tetragonal (P42/nmc) ZrO2 with Ba on 3.12% of the cation sites and Mo on 3.12% of the cation sites, stress-free, one quasi-random Zr30BaMoO64 cell; r2SCAN+rVV10 (remark: this method missed its lab check); energy relative to the polar o-phase (Pca2_1): 0.5 meV per formula unit